DFT (r2SCAN) predicts that PdCrO4 [C2/c] has a splitting of the top two valence bands of 0.00 eV. r²SCAN+rVV10 predicts that SrBiCuTe3 [P21/m] has a splitting of the top two valence bands of 0.38 eV. DFT (r2SCAN) predicts that hexagonal perovskite RbMgH3 [P63/mmc] has a splitting of the top two valence bands of 0.29 eV. DFT (r2SCAN) gives Ba2NF [P-3m1] a splitting of the top two valence bands of 0.01 eV.